Simulation summary

DFT-r2SCAN gives an O atom (neighbours In at 2.06 Å (which has 3 O), Ga at 2.12 Å (5 O), In at 2.15 Å (6 O), In at 2.34 Å (5 O); 3.04 Å from the defect) at an O vacancy (charge +1; the missing O was bonded to 1 In, 1 Ga and 1 Zn; nearest metals In at 1.8 Å, Zn at 2.0 Å, Ga at 2.8 Å, In at 3.6 Å and Zn at 4.0 Å) in low-density amorphous InGaZnO4 (4.75 g/cm³) (remark: a learned potential made the glass; this form is never the stable one in HSE06) a s contribution to the local spin moment in the PAW sphere of 0.004 electrons and a p-projected spin density integrated over the atomic PAW sphere of 0.066 electrons.